{"formula": "gaseous [GaCl2(OAc)]2", "xc": "PBE0-D3(BJ)", "through-space distance between the two central atoms [Å]": 4.142}
{"formula": "the reaction Ni(CH3CH(CH3)NC(CH3)NC(CH3)CH3)* → Ni* + CH3CH(CH3)NC(CH3)NC(CH3)CH3* on Al/Ni-terminated NiAl(110)", "xc": "harmonic transition-state theory on RPBE//rev-vdW-DF2", "log10 of the forward rate constant in s⁻¹ at 200 °C": 4.5, "log10 of the forward rate constant in s⁻¹ at 300 °C": 6.0, "log10 of the forward rate constant in s⁻¹ at 400 °C": 7.0, "log10 k_b (s⁻¹ per site, unit coverages) at 300 °C": 8.4}
{"formula": "c-silicon", "case": "Al-Au pair (Al_Si–Au_Si), charge -1, spin 1/2, about Cs symmetry, nucleus: Si with 4 Si at 2.36 Å, 3.82 Å from the atom with the most spin, mean of 2 alike", "xc": "r2SCAN on HSE06 geometries", "remark": "the isotropic part lacks core polarization", "²⁹Si isotropic hf coupling (A_xx + A_yy + A_zz)/3 [MHz]": -26.3, "anisotropic HF interaction constant b for ²⁹Si (defined by A∥ = a + 2b) [MHz]": -4.18}
{"formula": "amorphous In-Ga-Zn-O (In:Ga:Zn = 3:1:1)", "case": "metal atom (of those within 4 Å) whose 1s level changes most at an O vacancy (charge +2)", "xc": "LAK ΔSCF on r2SCAN geometries", "remark": "not checked against measurements; a learned potential made the glass; without the cell's charged background, about 0.2 eV higher per unit of positive charge; some sites include a lasting rearrangement of the glass", "mean shift in Zn 2p core-electron binding energy (ΔCEBE) across 5 sites where the atom is zinc, measured from that element's average in the defect-free film [eV]": 0.66, "min. ΔBE(Zn 2p) (5 Zn sites, vs. mean Zn BE of the defect-free film) [eV]": 0.44, "XPS binding-energy shift of Zn 2p from the zinc average in the defect-free film (highest value among 5 sites where the probed atom is Zn) [eV]": 0.97}
{"formula": "unsaturated bond on a Si atom bonded to three N atoms, close to the interface of Si₃N₄ on the polar faces of GaN", "case": "5.1 Å into the amorphous Si3N4 from interface 2, the N face, (000-1), of GaN against Si3N4, total charge +1, reaction: Si-H + H on an anion → bare Si + H2", "xc": "HISS", "remark": "one path at one site in one model; the H2 is bound to the site; not checked against measurements", "E(initial) − E(neutral DB) − E(H₂, gas) − E(hole at GaN VBM) [eV]": -4.38, "E_TS relative to isolated DB⁰ + H₂(g) + h⁺ at the GaN VBM [eV]": -2.12, "E_FS relative to isolated DB⁰ + H₂(g) + h⁺ at the GaN VBM [eV]": -2.27}
{"formula": "hydroxylated m-HfO₂(1̄11) with terminal and bridging OH coverages of 2.3 and 2.3 nm⁻²", "case": "surface Hf atom (bonded to 6 O, and to Ru of the adsorbate; 1.6 Å below the adsorbate-free surface's top heavy atom) beside the adsorbed product of the step O-H* + Ru(EtCp)(dmpd) → O-Ru(EtCp)* + Hdmpd (dmpd = 2,4-dimethylpentadienyl), at a coverage of 0.76/nm²", "xc": "r2SCAN ΔSCF on r2SCAN+rVV10 geometries", "remark": "its lab check passed, but had no case like this; its calibration, in a metal, may not carry over; the product may have lower forms; less sure for a transition metal in a compound", "Hf 4f7/2 core-level binding energy (CLBE, from the surface's pre-adsorption vacuum level, aligned to one measured peak) [eV]": 20.99}
{"formula": "hexagonal tantalum disilicide (TaSi₂)", "sg": "P6₂22", "case": "Ge dopant on a Si site (Ge_Si), Δμ_i ≤ 0 and vacancy E_f ≥ 0 as the only bounds on the rich limits, no limits from other compounds", "xc": "PBEsol on r2SCAN geometries", "remark": "not checked against measurements", "Ge impurity formation energy in the Ta-rich limit, referenced to bulk Ge [eV]": -0.37, "Ge impurity formation energy in the Si-rich limit, referenced to bulk Ge [eV]": 0.50}
{"formula": "dissociation of adsorbed CH₂CC to adsorbed CH₂C and C on the Ru/Si termination of CsCl-type RuSi(110)", "xc": "harmonic transition-state theory on rev-vdW-DF2", "remark": "this method missed its lab check on barriers", "log10 of the forward rate constant in s⁻¹ at 200 °C": -3.0, "log10 of the forward rate constant in s⁻¹ at 300 °C": -0.3, "log10 of the forward rate constant in s⁻¹ at 400 °C": 1.6, "log10 k_b (s⁻¹ per site, unit coverages) at 300 °C": 1.0}